| formula | space group | case | functional | result |
|---|---|---|---|---|
| YRhBi$_{2}$ intermetallic | P4/nmm | (1 0 0) facet, film thickness 4.5 Å | r2SCAN | surface energy 0.54 J/m² |
| Ti2WCo | Cmmm | - | EAM (force field) | shear modulus (Hill average) 63.04 GPa; Young's modulus (Hill average) 167.9 GPa; elastic constant C11 224.1 GPa; elastic constant C12 133.5 GPa; elastic constant C13 147.3 GPa; elastic constant C33 194.2 GPa |